{"formula": "V3ZnCu", "sg": "I4mm", "xc": "DFT-PBEsol", "mean atomic volume [Å³ per atom]": 13}